{"compound": "IrRhInO₆", "space_group": "P3̄1c", "method": "r2SCAN", "formation energy from the elements [eV/atom]": -1.07}
{"compound": "Cu₃BiSe₄", "space_group": "Pmn2₁", "method": "r2SCAN", "ρλ along the worst axis [×10⁻¹⁶ Ω m²]": 34.0}
{"compound": "ScNi4Ga", "space_group": "F-43m", "method": "r2SCAN", "number of 3d electrons per scandium atom in filled states": 2.0, "band center ε_3d − E_F of occupied Sc states [eV]": -2.67, "number of 3d electrons per nickel atom in filled states": 8.9, "band center ε_3d − E_F of occupied Ni states [eV]": -2.10, "number of 4s electrons per gallium atom in filled states": 1.3, "band center ε_4s − E_F of occupied Ga states [eV]": -7.31}
{"compound": "C₁₂H₁₆AgBF₄N₄O₂", "space_group": "P4̄", "method": "r2SCAN+rVV10", "highest O NQR frequency [MHz]": 3.23, "electric field gradient V_zz at N [×10²¹ V/m²]": -5.77, "η of the EFG at N": 0.10, "magnitude of C_Q(N) [MHz]": 2.85, "highest N NQR frequency [MHz]": 2.21, "electric field gradient V_zz at F [×10²¹ V/m²]": 14.0}
{"compound": "In₄Mg₃Sr", "space_group": "P4/mmm", "method": "r2SCAN", "C_abs/V of a small sphere in water (400–700 nm) [μm²/μm³]": 13, "C_abs/V of a small sphere in water (700–1350 nm) [μm²/μm³]": 1.8}
{"compound": "C₈H₁₀MnN₁₂", "space_group": "P1̄", "method": "r2SCAN+rVV10", "DOS effective mass m_d* of the conduction band [m0]": 1.6, "N_c at 300 K [cm^-3]": 5.1e+19, "energy offset of the next same-spin conduction band [eV]": 0.15, "E_CBM(opposite spin) − E_CBM [eV]": 0.16, "hole effective mass [m0]": 5.1, "density of states effective mass of holes [m0]": 5.0}
{"compound": "SnSc₂YN", "space_group": "P4/mmm", "system": "119Sn nuclear gamma resonance (NGR) spectrum", "method": "r2SCAN", "Sn Mössbauer isomer shift with respect to CaSnO₃ or SnO₂ [mm/s]": 1.61, "QS(Sn) [mm/s]": -0.50, "electric field gradient V_zz at Sn [×10²¹ V/m²]": 6.07, "η of the EFG at Sn": 0.00}
{"compound": "Pd₄Ca₄Ge₃", "space_group": "C2/c", "method": "r2SCAN", "formation energy from the elements [eV/atom]": -0.85}
{"compound": "Ru₆Ta₅Ti", "space_group": "Immm", "method": "r2SCAN", "number of 3d electrons per titanium atom in filled states": 2.7, "band center ε_3d − E_F of occupied Ti states [eV]": -2.87, "number of 5d electrons per tantalum atom in filled states": 3.8, "band center ε_5d − E_F of occupied Ta states [eV]": -3.12, "number of 4d electrons per ruthenium atom in filled states": 7.3, "band center ε_4d − E_F of occupied Ru states [eV]": -3.14}
{"compound": "Ga₅CuCa", "space_group": "P4/mmm", "method": "r2SCAN", "DOS(E_F) [per eV per atom]": 0.35}
{"compound": "Ti2CrIr", "space_group": "P4/mmm", "method": "r2SCAN", "C_abs/V of a small sphere in water (400–700 nm) [μm²/μm³]": 8.6, "C_abs/V of a small sphere in water (700–1350 nm) [μm²/μm³]": 3.9}
{"compound": "Ba2InRuO6", "space_group": "Fm-3m", "method": "r2SCAN", "distance to the convex hull [meV/atom]": 0.0, "atomisation energy per atom [eV/atom]": 5.20, "D_calc [g/cc]": 7.02}